DFT results

Calculations on a Zr_Sc center in ScIn2AlN4 in Amm2 (1 out of 4) with DFT (r2SCAN) yield a substitution energy E_sub of 0.88 eV.
Calculations on Sn substituting for As in Cs3Li3As2 in R-3m (1 in 8) with DFT (PBEsol) (remark: doubtful) yield a substitution energy E_sub of 1.77 eV.
With rev-vdW-DF2, we obtain for Nb substituting for Pb in alpha-PbO in P4/nmm (1 in 16) (remark: doubtful) a substitution energy E_sub of -0.73 eV.
With DFT (r2SCAN), we obtain for Au substituting for Rh in BaRh3B2 in P6/mmm (1 in 18) a substitution energy E_sub of 1.76 eV.
Calculations on a Sb_P center (site 5 of 6) in TaNb3AsP3 in Cm (1 out of 12) with MACE-MPA-0 (machine-learned potential) yield a substitution energy E_sub of 2.40 eV.
With DFT (r2SCAN), we obtain for an Ir_Pt center (4-fold site) in Ca2Pt3AlSi4 in C222 (1 out of 9) (remark: doubtful: it includes the strain energy of another functional's geometry) a substitution energy E_sub of 0.43 eV.
Calculations on a Sc_Nb center in rocksalt niobium(IV) carbide in Fm-3m (1 out of 16) with r2SCAN+SOC (remark: doubtful) yield a substitution energy E_sub of -0.74 eV.
Calculations on an As_Te center (next to 1 Ti and 2 Zr) in a sheet of Zr3TiTe8 (1 out of 24) with SevenNet-0 (machine-learned potential) yield a substitution energy E_sub of 0.53 eV.